Calculated properties

| compound | symmetry | system | theory | remark | result |
|---|---|---|---|---|---|
| Mg2Zn2CdO5 | Imm2 | - | SevenNet-0 (machine-learned potential) | - | S-wave velocity of the polycrystalline material 2.809 km s⁻¹; Debye temperature from elastic wave velocities 398.3 K |
| H₄N₂Sr | I4₁/amd, #141 | (110) surface, slab thickness = 7.7 Å | HSE06 | - | theoretical Eg 3.74 eV |
| In₃Sc₁₂Ti | P4/mmm, #123 | Sc(In) (q = 0) center (site 2 of 2), 32-atom cell, μi = μi(pure element) | HSE06 | doubtful: it includes the strain energy of another functional's geometry | ΔEf 1.76 eV |
| O₆Sn₅ | P2₁/c, #14 | Tl(Sn) center (site 1 of 3), 5% Tl substitution | r2SCAN+rVV10 | - | lattice parameter along the a axis 13.23 Å; unit-cell edge length b 4.852 Å; length of lattice vector c 5.879 Å; mean distance between the dopant and its 6 nearest neighbours 2.241 Å; atomic volume change ΔΩ/Ω0 -0.359 % |
| Ca2AgAuAs2 | P-6m2 | (11-20) surface, 8.8 Å film | PBEsol | - | γ_surf 0.92 J/m² |
| Cd₂Hg₂MgS₅ | I-4m2, #119 | (100) surface, slab thickness = 8.3 Å | PET-OMat-S (machine-learned potential) | - | γ_surf 0.30 J/m² |
| Rh5PtNi2 | Cm | - | PET-OMat-S (machine-learned potential) | - | volume per atom 13.6 Å³ per atom |
| Ag₂BeS₄Sn | I-4, #82 | (100) surface, slab thickness = 8.4 Å | r2SCAN+D3(BJ) | doubtful: it includes the strain energy of another functional's geometry | γ_surf 0.98 J/m² |
| C₄NbTa₃ | R-3m, #166 | N(C) center (site 4 of 5), 12.5% N substitution | HSE12 | - | density of states within about 0.4 eV of the Fermi energy 0.253 states/eV per atom |
| Pd₂Pt₄V | C2/m, #12 | neutral vanadium-on-platinum antisite defect (next to 3 Pd, 8 Pt and 1 V), 28-atom cell, μi = μi(pure element) | PBEsol | - | ΔEf -1.13 eV |
| AuCaCuGe₂ | I-4m2, #119 | - | HSE06 | - | density of states within about 0.2 eV of the Fermi energy 0.257 states/eV per atom |
| La4SnPb3O4 | I4mm | - | r2SCAN | - | E_form -2.36 eV/atom |